Relaxed structures from a DFT study of these cases:
- Nb in place of one Si atom in the top plane of the Si-terminated IrSi(011) surface; axes b < a < c
- Nb in place of one Si atom 1.5 Å below the Si-terminated IrSi(011) surface; axes b < a < c
- Nb in place of one Si atom 2.7 Å below the Si-terminated IrSi(011) surface; axes b < a < c
- Nb in place of one Si atom 4.5 Å below the Si-terminated IrSi(011) surface; axes b < a < c

They can include metastable forms, forms that only their symmetry keeps from distorting, and reference structures, such as a clean host or a free molecule. Many lattices were held, and may come from another functional. Learned potentials proposed many of the starting structures, and made any amorphous part.

A slab (32 Ir, 1 Nb and 31 Si atoms), relaxed in rev-vdW-DF2 with the first 20 atoms held:
64
Lattice="9.0045 0 0 -2.1388 8.7468 0 0 0 24.1" pbc="T T F"
Si 1.628 0.965 5.5
Si 7.384 2.563 5.5
Si 5.061 5.339 5.5
Si 1.812 6.936 5.5
Ir 3.87 0.513 6.288
Ir 8.356 0.492 6.288
Ir 2.784 4.865 6.288
Ir 7.303 4.887 6.288
Ir 0.675 2.987 6.55
Ir 5.194 3.008 6.55
Ir -0.377 7.381 6.55
Ir 4.108 7.36 6.55
Si 6.166 0.937 7.338
Si 2.918 2.535 7.338
Si 0.594 5.311 7.338
Si 6.351 6.908 7.338
Si 2.835 0.018 8.418
Si 8.591 1.615 8.418
Si 6.268 4.391 8.418
Si 3.02 5.989 8.418
Ir -0.48 3.927 9.248
Ir 4.001 3.911 9.237
Ir -1.571 8.283 9.237
Ir 2.952 8.302 9.244
Ir 1.889 2.024 9.462
Ir 6.412 2.059 9.462
Ir 0.841 6.429 9.468
Ir 5.321 6.403 9.461
Si 4.143 1.591 10.235
Si 1.806 4.348 10.239
Si 5.237 8.724 10.245
Si -1.435 5.962 10.251
Si 0.757 0.684 11.343
Si 7.433 3.466 11.342
Si 4.201 5.075 11.336
Si 1.864 7.834 11.34
Ir 0.678 3.004 12.12
Ir 5.158 2.998 12.132
Ir -0.414 7.371 12.147
Ir 4.113 7.392 12.131
Ir 3.054 1.107 12.311
Ir 7.565 1.137 12.339
Ir 1.996 5.52 12.332
Ir 6.486 5.485 12.342
Si 5.291 0.686 13.143
Si 2.949 3.423 13.1
Si -0.256 5.052 13.139
Si 6.392 7.813 13.165
Si -0.389 2.481 14.277
Si 5.406 4.146 14.304
Si 3.06 6.869 14.283
Si -0.12 8.486 14.311
Ir 1.901 2.136 14.943
Ir 6.336 1.999 14.986
Ir 0.81 6.277 15.03
Ir 5.38 6.467 14.981
Ir 3.154 4.606 15.14
Ir 4.222 0.16 15.188
Ir 8.809 0.215 15.231
Ir 7.671 4.52 15.168
Si 4.14 2.531 15.848
Si 4.348 8.462 15.812
Si -1.379 6.865 15.863
Nb 0.866 4.019 16.295

A slab (32 Ir, 1 Nb and 31 Si atoms), relaxed in rev-vdW-DF2 with the first 20 atoms held:
64
Lattice="9.0045 0 0 -2.1388 8.7468 0 0 0 24.1" pbc="T T F"
Si 1.628 0.965 5.5
Si 7.384 2.563 5.5
Si 5.061 5.339 5.5
Si 1.812 6.936 5.5
Ir 3.87 0.513 6.288
Ir 8.356 0.492 6.288
Ir 2.784 4.865 6.288
Ir 7.303 4.887 6.288
Ir 0.675 2.987 6.55
Ir 5.194 3.008 6.55
Ir -0.377 7.381 6.55
Ir 4.108 7.36 6.55
Si 6.166 0.937 7.338
Si 2.918 2.535 7.338
Si 0.594 5.311 7.338
Si 6.351 6.908 7.338
Si 2.835 0.018 8.418
Si 8.591 1.615 8.418
Si 6.268 4.391 8.418
Si 3.02 5.989 8.418
Ir -0.469 3.928 9.224
Ir -1.573 8.281 9.229
Ir 2.952 8.316 9.203
Ir 4.004 3.935 9.279
Ir 6.422 2.07 9.44
Ir 0.845 6.441 9.407
Ir 1.907 2.051 9.474
Ir 5.306 6.419 9.471
Si 4.176 1.592 10.204
Si 7.557 5.91 10.177
Si 1.807 4.406 10.312
Si 5.218 8.73 10.281
Si 0.768 0.725 11.325
Si 1.964 7.804 11.34
Si 7.498 3.428 11.355
Si 4.228 5.066 11.396
Ir -0.406 7.354 11.879
Ir 0.72 3.011 12.143
Ir 5.212 2.981 12.129
Ir 3.07 1.134 12.261
Ir 6.557 5.472 12.32
Ir 4.136 7.354 12.276
Ir 7.615 1.095 12.388
Ir 2.032 5.501 12.5
Si 3.052 3.399 13.248
Si 6.495 7.773 13.181
Si 5.319 0.673 13.304
Si -0.227 5.029 13.259
Nb 0.32 8.137 14.194
Si -0.017 2.283 14.328
Si 5.785 3.953 14.314
Si 3.345 6.656 14.464
Ir 6.734 1.799 15.143
Ir 2.33 1.853 15.112
Ir 5.718 6.274 15.082
Ir 3.56 4.388 15.337
Ir -1.92 8.742 15.252
Ir -0.982 4.302 15.383
Ir 1.158 6.138 15.436
Ir 2.466 8.718 15.529
Si 4.576 2.352 15.946
Si 4.762 8.28 15.893
Si 1.277 3.781 15.959
Si -1.086 6.633 16.043

A slab (32 Ir, 1 Nb and 31 Si atoms), relaxed in rev-vdW-DF2 with the first 20 atoms held:
64
Lattice="9.0045 0 0 -2.1388 8.7468 0 0 0 24.1" pbc="T T F"
Si 1.628 0.965 5.5
Si 7.384 2.563 5.5
Si 5.061 5.339 5.5
Si 1.812 6.936 5.5
Ir 3.87 0.513 6.288
Ir 8.356 0.492 6.288
Ir 2.784 4.865 6.288
Ir 7.303 4.887 6.288
Ir 0.675 2.987 6.55
Ir 5.194 3.008 6.55
Ir -0.377 7.381 6.55
Ir 4.108 7.36 6.55
Si 6.166 0.937 7.338
Si 2.918 2.535 7.338
Si 0.594 5.311 7.338
Si 6.351 6.908 7.338
Si 2.835 0.018 8.418
Si 8.591 1.615 8.418
Si 6.268 4.391 8.418
Si 3.02 5.989 8.418
Ir 4.003 3.905 9.189
Ir -1.577 8.271 9.219
Ir 2.94 8.315 9.228
Ir -0.492 3.917 9.252
Ir 1.886 2.022 9.43
Ir 6.398 2.051 9.498
Ir 0.842 6.426 9.459
Ir 5.316 6.396 9.451
Si 1.827 4.331 10.197
Si 4.115 1.602 10.297
Si -1.441 5.953 10.283
Si 5.243 8.708 10.253
Si 0.821 0.639 11.335
Si 4.257 5.002 11.329
Si 1.934 7.853 11.342
Si 7.432 3.423 11.362
Ir 0.714 2.985 12.011
Ir -0.344 7.348 12.135
Ir 2.008 5.532 12.234
Ir 4.163 7.328 12.15
Ir 7.623 1.089 12.345
Ir 5.165 2.986 12.277
Ir 3.13 1.071 12.444
Ir 6.576 5.435 12.414
Si -0.179 4.991 13.207
Si 6.47 7.753 13.213
Si 5.394 0.598 13.253
Nb 2.921 3.509 13.464
Si -0.002 2.261 14.288
Si 5.721 3.92 14.445
Si 3.358 6.586 14.357
Si 0.169 8.264 14.354
Ir 6.694 1.752 15.091
Ir 1.125 6.088 15.088
Ir 5.658 6.23 15.168
Ir 2.237 1.81 15.34
Ir -1.022 4.283 15.301
Ir -2.05 8.739 15.306
Ir 2.393 8.659 15.334
Ir 3.565 4.382 15.663
Si -1.075 6.637 15.866
Si 4.653 8.227 15.895
Si 4.552 2.236 16.001
Si 1.193 3.837 16.016

A slab (32 Ir, 1 Nb and 31 Si atoms), relaxed in rev-vdW-DF2 with the first 20 atoms held:
64
Lattice="9.0045 0 0 -2.1388 8.7468 0 0 0 24.1" pbc="T T F"
Si 1.628 0.965 5.5
Si 7.384 2.563 5.5
Si 5.061 5.339 5.5
Si 1.812 6.936 5.5
Ir 3.87 0.513 6.288
Ir 8.356 0.492 6.288
Ir 2.784 4.865 6.288
Ir 7.303 4.887 6.288
Ir 0.675 2.987 6.55
Ir 5.194 3.008 6.55
Ir -0.377 7.381 6.55
Ir 4.108 7.36 6.55
Si 6.166 0.937 7.338
Si 2.918 2.535 7.338
Si 0.594 5.311 7.338
Si 6.351 6.908 7.338
Si 2.835 0.018 8.418
Si 8.591 1.615 8.418
Si 6.268 4.391 8.418
Si 3.02 5.989 8.418
Ir -1.614 8.285 9.058
Ir -0.499 3.925 9.219
Ir 4.001 3.922 9.233
Ir 2.912 8.296 9.265
Ir 1.856 2.072 9.41
Ir 6.387 2.039 9.454
Ir 0.804 6.443 9.482
Ir 5.335 6.399 9.453
Si 1.843 4.383 10.338
Si 5.261 8.719 10.309
Si 4.105 1.559 10.419
Si -1.425 5.915 10.354
Nb 1.218 0.298 11.307
Si 7.775 3.218 11.383
Si 4.535 4.79 11.408
Si 2.199 7.572 11.43
Ir 5.545 2.721 12.325
Ir 1.025 2.753 12.275
Ir 4.447 7.113 12.274
Ir 8.011 0.825 12.45
Ir 2.368 5.198 12.515
Ir 6.863 5.228 12.516
Ir 0.026 7.031 12.471
Ir 3.447 0.829 12.675
Si 5.731 0.397 13.282
Si 0.08 4.721 13.338
Si 3.335 3.18 13.36
Si 6.74 7.524 13.378
Si 0.095 2.149 14.467
Si 5.867 3.838 14.478
Si 3.495 6.516 14.452
Si 0.273 8.21 14.57
Ir 6.812 1.667 15.095
Ir 2.379 1.782 15.243
Ir 1.214 6.04 15.156
Ir 5.808 6.143 15.203
Ir 2.531 8.591 15.341
Ir -0.9 4.194 15.404
Ir 3.659 4.282 15.435
Ir -1.931 8.654 15.457
Si 4.655 2.186 15.991
Si 1.359 3.776 16.013
Si -0.96 6.541 16.03
Si 4.773 8.145 15.974
